When hafnium disilicide (Cmcm) (C49 structure with c < a < b, shearing of (100) planes toward [001], other stresses fully relaxed) is calculated with r²SCAN (remark: past the first instability in r2SCAN), the minimum Si–Si distance at maximum stress among atoms that are neighbors in the unstrained crystal is 2.38 Å, the max. Si-Si interatomic distance at max. stress (zero-strain neighbor list) is 3.04 Å, the d_min(Hf–Si) at peak stress (neighbor pairs of the unstrained lattice) is 2.54 Å and the maximum Hf–Si bond length at peak stress (bonds as defined in the unstrained crystal) is 3.14 Å.

We ran r²SCAN on ZrSi2 (Cmcm) (C49 structure, axes c < a < b, in tension along [100], other stresses relaxed) (remark: past the first instability in r2SCAN) and found that its minimum Si–Si distance at maximum stress among atoms that are neighbors in the unstrained crystal is 2.41 Å, its max. Si-Si interatomic distance at max. stress (zero-strain neighbor list) is 2.86 Å, its d_min(Zr–Si) at peak stress (neighbor pairs of the unstrained lattice) is 2.76 Å and its maximum Zr–Si bond length at peak stress (bonds as defined in the unstrained crystal) is 3.17 Å.